Computed values

W6Fe7 mu phase (0001), slab: large by RPBE → E_ads of COOH (RPBE) -1.77 eV, E_ads of HCOO (RPBE) -2.14 eV, E_ads(COOH) − E_ads(HCOO) (RPBE) 0.368 eV
Fe5Sn (0001) (P-3m1, no. 164) by RPBE → E_ads of COOH (RPBE) -0.45 eV, E_ads of HCOO (RPBE) -1.21 eV, E_ads(COOH) − E_ads(HCOO) (RPBE) 0.758 eV
GdNi2Sn (001) (Pmma, no. 51) by RPBE → E_ads of COOH (RPBE) -0.61 eV, E_ads of HCOO (RPBE) -2.09 eV, E_ads(COOH) − E_ads(HCOO) (RPBE) 1.484 eV